tungsten molybdenum palladium silicide (WMoPdSi₃) in No. 38 | TPSS (remark: doubtful: it includes the strain energy of another functional's geometry) | formation energy -0.10 eV per atom
lead cadmium fluoride (PbCdF₄) in No. 123 | PET-MAD-S 1.6 (machine-learned potential) | formation energy -2.53 eV per atom
L10 PtCo, magnetic ordering: ferromagnetic | DFT (PBEsol) (remark: doubtful: it includes the strain energy of another functional's geometry) | formation energy -0.06 eV per atom
TiTa2W2Cr in C2/m | r2SCAN+rVV10 (remark: doubtful: it includes the strain energy of another functional's geometry) | formation energy -0.02 eV per atom
cesium niobium selenide (CsNbSe₃) in No. 221 | DFT-LDA | formation energy -0.86 eV per atom
scandium yttrium nitride (Sc₆YN₇) in No. 166 | PET-OMAD-S+D3(BJ) (machine-learned potential) | formation energy -2.18 eV per atom
TaTiSiGe in No. 47 | DFT (PBE) | formation energy -0.32 eV per atom
palladium niobium sulfide (Pd₃Nb₂S₈) in No. 55 | r2SCAN meta-GGA | formation energy -0.84 eV per atom
Li8CoO6 in P63cm | DFT (PBE) | formation energy -1.72 eV per atom
potassium bismuth hafnium oxide (KBiHf₂O₆) in No. 12 | DFT (PBE) | formation energy -2.52 eV per atom
SeS in No. 1, 33% unlike-species pairs, P1 ordering | PET-MAD-S 1.6 (machine-learned potential) (remark: doubtful: it includes the strain energy of another functional's geometry) | formation energy 0.05 eV per atom
molybdenum manganese carbide (Mo₃Mn₂₀C₆) in No. 225 | DFT (PBE) | formation energy -0.06 eV per atom
intermetallic Cu₂In₅ in No. 139 | DFT (PBEsol) (remark: doubtful: it includes the strain energy of another functional's geometry) | formation energy 0.10 eV per atom
Li4CuCoO4 in P2/m | revPBE (remark: doubtful: it includes the strain energy of another functional's geometry) | formation energy -1.22 eV per atom
intermetallic AuCuSn₂ in No. 58 | DFT (PBE) | formation energy -0.11 eV per atom
CaZnNI in R3m | DFT-LDA (remark: doubtful: it includes the strain energy of another functional's geometry) | formation energy -0.85 eV per atom